DFT results

At the r2SCAN meta-GGA level, C11b MoSi2 with Mo substituted on Si sites at the (114)[1-10] symmetric tilt grain boundary (antisite coverage of 1 atom per 0.81 nm²) (remark: not checked against measurements) shows an E_seg,min (from a substitutional site in bulk MoSi2, negative if bound) of -3.17 eV.
According to r2SCAN meta-GGA, As substituting for Si at the coincidence interface of tetragonal MoSi2(110) with β-Si3N4(0001) (solute in place of Si, 3.4 Å away from the interface plane, areal density one solute per 0.53 nm², 3:1 cell matching, rotation angle 29.9°, Si3N4 in-plane strains of 3.1% and 2.8%) (remark: not checked against measurements; an idealized interface, with no sites tried inside the Si3N4) has an energy change on moving the solute from a substitutional site in bulk MoSi2 to the segregation site of -0.56 eV.
According to GGA-PBEsol, Cl occupying Mo sites at the coincidence-lattice interface of tetragonal MoSi2(110) against Ta-terminated TaN(0001) (WC structure) (one impurity atom per 0.71 nm², near-coincidence match of 4:9 surface cells, in-plane rotation 0.1°, misfit accommodated by straining TaN 2.8% and 2.5%) (remark: not checked against measurements; an idealized interface, with no sites tried inside the TaN) has an E_seg,min (from a substitutional site in bulk MoSi2, negative if bound) of -2.87 eV.
According to GGA-PBEsol, silicon on Mo sites in the tetragonal MoSi2(110) / Ti-terminated TiN(111) coincidence interface (one antisite in an interface area of 0.71 nm², surface-cell ratio 4:9, relative rotation 0.1°, mismatch accommodated in TiN (0.9%, 0.6%)) (remark: not checked against measurements; an idealized interface, with no sites tried inside the TiN) has an E_seg,min (from a substitutional site in bulk MoSi2, negative if bound) of -3.80 eV.
According to r2SCAN meta-GGA, S substituting for Mo at the coincidence interface of tetragonal MoSi2(110) with N-terminated wurtzite AlN(000-1) (solute in place of Mo, 1.6 Å away from the interface plane, areal density one solute per 0.71 nm², 4:9 cell matching, rotation angle 0.1°, AlN in-plane strains of -2.8% and -3.1%) (remark: not checked against measurements; an idealized interface, with no sites tried inside the AlN; the solute relaxes over 1 Å off that site) has an energy change on moving the solute from a substitutional site in bulk MoSi2 to the segregation site of -2.87 eV.
At the r2SCAN meta-GGA level, S substituting for Si at the metastable form of the coincidence interface of tetragonal MoSi2(110) with O-terminated α-quartz SiO2(0001) (one impurity atom per 1.59 nm², near-coincidence match of 9:7 surface cells, in-plane rotation 19°, misfit accommodated by straining SiO2 4.4% and 4%) (remark: not checked against measurements; an idealized interface, with no sites tried inside the SiO2; the partner has distorted; the clean interface may be only metastable; the host has moments that may be an artifact) shows an E_seg,min (from a substitutional site in bulk MoSi2, negative if bound) of -2.64 eV.
At the RPBE level, Si substituting for Mo at the coincidence interface of tetragonal MoSi2(110) with Ru(0001) (one antisite atom per 1.24 nm², matched at 7:19 surface cells, rotated by 4.2°, Ru strained by 1.6% and 1.3%) (remark: not checked against measurements; an idealized interface, with no sites tried inside the Ru; a lower structure may exist; a lower, rearranged form isn't counted) shows an E_seg,min (from a substitutional site in bulk MoSi2, negative if bound) of -3.61 eV.